Computed values

Formula; Symmetry; Case; Theory; Remark; Electron effective mass m* [mₑ]
GeSc4Te7; #164; -; rVV10; -; 0.69
Sn2GeSiO8; #82; -0.8% biaxial strain in the (110) plane; PBEsol; -; 0.21
hedenbergite (CaFeSi2O6); -; -1% biaxial strain in the (100) plane; PBEsol; doubtful: the gap is so narrow that the bands may be inverted; 4.67
YSc2Al2N5; Imm2; -; LDA; -; 0.28
LaZrNO2; #51; at 10 GPa; revPBE; -; 0.51
SeSnO4; #65; -; PBE; -; 0.44
BaSr2Zr3O9; #123; -; PBEsol; -; 0.49
Y2ScAlO6; #123; -; PBE; -; 0.50
Pb2TiSnO6; #123; -; PBEsol; -; 0.29
SiSe2 (silicon diselenide); #180; -; PBEsol; -; 0.16
palmierite-type strontium orthovanadate; -; +2.4% uniaxial strain along [0001], other dimensions held; r2SCAN; -; 2.21
SnGeSi14; P-42m; -; PBE; -; 0.27
Al2PAs; #156; +3% uniaxial strain along [0001]; LDA; -; 0.32
CdFe2O4 (cadmium ferrite); #141; -; r2SCAN; doubtful; 1.90
SnGeS2; Pmn21; -; GLLB-SC; doubtful; 0.27
Y2GeSiO7; #8; -; LDA; -; 0.47
GaInO3; #194; on the lattice of ScInO3; PBE; -; 0.12
BaInO2I; #63; -; r2SCAN+D3(BJ); -; 0.40
Sc2InN3; P-3m1; -2% uniaxial strain along [0001]; PBE; -; 0.54
HfNiSi; #216; -3% biaxial strain in the (001) plane; LDA; doubtful; 0.65
SrPbTi2O6; P4/mmm; -3% biaxial strain in the (001) plane; PBEsol; doubtful; 0.61
PbNb2O6; R3; +0.5% biaxial strain in the (0001) plane; GLLB-SC; doubtful; 4.67
Sr3AlAs3; #64; -3% uniaxial strain along [100]; r2SCAN; -; 0.50
BaSn3O4; Cm; on the lattice of PbSn3O4; rev-vdW-DF2; -; 0.78
In2GaAlO6; #146; +1% biaxial strain in the (0001) plane; r2SCAN+D4; -; 0.25
CdZn4Te5; #119; -; PBE; -; 0.07
Ga5AlPAs5; #156; +0.5% uniaxial strain along [1-100]; PBE; -; 0.05
Ag2GaAlO4; #12; at 15 GPa; PBE+D3(BJ); -; 0.28
PbAl2HfO6; I-42m; -; PBE; -; 0.99
SnPb4SSe4; #12; -; GLLB-SC; doubtful; 0.13
Al2CS; #160; -; PBEsol; -; 0.31
MgZn3O4; #156; -1.6% biaxial strain in the (0001) plane; PBEsol; -; 0.20